Calculations on TiVO4 (space group Pm) with r²SCAN+U shifted to the HSE06 gap yield a refractive index at 589 nm at 17° to the c axis of 2.32, a refractive index along the b axis at 589 nm of 2.41 and a refractive index at 589 nm in a direction 16° from the a axis of 2.53.
With r²SCAN shifted to the HSE06 gap, we obtain for Na2NiSe2 (space group Cmc21) a na(589 nm) of 3.13, a refractive index along the b axis at 589 nm of 2.39 and an index of refraction for c-polarized light (589 nm) of 2.63.